Simulation summary

1. K2Li2SiO4 (P-1): r²SCAN formation energy -2.42 eV/atom
2. ordered Sr0.75Ca0.25B2O4 (P2): r²SCAN formation energy -2.91 eV/atom
3. Li2GeN2 (P-3m1): HSE formation energy -0.27 eV/atom
4. (SCl2)(PSCl3) (P1): r2SCAN+D4 formation energy -0.54 eV/atom
5. V2As (Pmmn), no spin: r²SCAN formation energy -0.52 eV/atom
6. PbSn2Br2F4 (Fmm2): vdW-DF-cx formation energy -1.83 eV/atom
7. V2ReRu (Fm-3m): r²SCAN formation energy -0.36 eV/atom
8. ordered In0.2Al0.8As (I-4): r²SCAN formation energy -0.58 eV/atom